DFT results

PBEsol on HSE06 geometries gives the fluorine-yttrium pair (F_O–Y_Hf) in ordered Hf0.5Zr0.5O2 (Pc) (polar orthorhombic phase, Hf and Zr in alternate (001) planes, charge +1, spin 1/2, on the O site with 2 Hf and 1 Zr at a mean 2.11 Å, about C1 symmetry, nucleus: Zr with 7 O at 2.09 to 2.26 Å, 2.12 Å from the atom with the most spin) (remark: a lower, rearranged state exists; the sign means little, as η is near 1) a quadrupole coupling eQVzz/h of ⁹¹Zr of -16.5 MHz. DFT-HSE06 predicts that the vacancy-hydrogen pair (V_O–H_i) in zircon (ZrSiO4) (charge -2, spin 1/2, about C1 symmetry, nucleus: Zr with 1 H at 1.87 Å and 6 O at 2.23 to 2.66 Å, with the most spin) (remark: not checked against measurements) has a quadrupole coupling eQVzz/h of ⁹¹Zr of -20.6 MHz and a field-gradient asymmetry η of 0.86. DD-PBE0 on HSE06 geometries gives the carbon-fluorine pair (C_O–F_O) in baddeleyite (zirconia) (charge 0, spin 1/2, on the O site with 4 Zr at a mean 2.21 Å and the O site with 3 Zr at a mean 2.09 Å, about C1 symmetry, nucleus: Zr with 6 O at 2.08 to 2.26 Å and 1 C at 2.27 Å, 2.27 Å from the atom with the most spin) (remark: this charge is never the stable one) a quadrupole coupling eQVzz/h of ⁹¹Zr of -22.8 MHz and a net spin on the atom (in its Voronoi cell) of 0.032 electrons.